First-principles data

Cs8 Mn2 S9 [P1] was studied in r2SCAN, where its volume equals 34.9 Å³/atom.

Within r2SCAN, Ca2 Co1 Ge4 Ni1 [Amm2] is found to have a density of 5.57 g/cm³, an energy above competing phases of 21 meV/atom, a cohesive energy of 4.13 eV/atom and a states at Fermi level of 0.45 per eV per atom.